DFT results

With isotropic Eliashberg theory in PBEsol, we obtain for AcIrIn5 (P4/mmm) a superconducting temperature by isotropic Eliashberg theory of 0.0 K.
With HSE, we obtain for Pb2ZnTeO6 (Fm-3m) a calculated band gap of 2.86 eV.
With r²SCAN, we obtain for NbIrSb (F-43m) a largest atomic moment of 0.69 μB, a magnetisation of 0.19 T, a size of the spin polarisation at Fermi level of 85 % and a lead of parallel spins over the best other order of 22 meV per magnetic atom.
With r²SCAN, we obtain for Sr2AlSbO6 (R-3) a density of 5.94 g/cm³, an energy above competing phases of -28 meV/atom and a cohesive energy of 5.46 eV/atom.
Calculations on BiTaSe2 (P-6m2) with r2SCAN+rVV10 yield a net magnetic moment of 0.00 μB/atom.
With r2SCAN+rVV10, we obtain for Cs2Hg3Sn2S8 (P-1) (remark: without LO-TO splitting) a highest zone-center phonon frequency of 356 cm-1.
Calculations on K3H (P-3m1) with GGA-PBEsol yield a resistivity at 300 K of a square wire 8 nm wide of 31.4 μΩ cm.
Calculations on Cs2PdAu (P-3m1) with r2SCAN+rVV10 yield a volume of 37.0 Å³/atom.
With anisotropic Eliashberg theory in PBEsol, we obtain for ScRh3H2 (R3m) a superconducting temperature by anisotropic Eliashberg theory of 0.0 K.
Calculations on tetragonal silicon disulfide (I-42d) with at 0 K, r2SCAN yield a largest clamped Pockels coefficient r of 2.80 pm/V, a clamped n³r in the best direction of 29.9 pm/V and a largest clamped n³r over the permittivity along the field of 4.29 pm/V.
With r2SCAN, with polar phonons by Feynman's polaron, we obtain for LiBeSb (F-43m) a mass of the electrons' large polaron of 0.406 mₑ and a mass of the holes' large polaron of 0.274 mₑ.
With r²SCAN, we obtain for Ca2MgPd3 (R-3m) a phonon-limited resistivity at 300 K of 8.6 μΩ cm.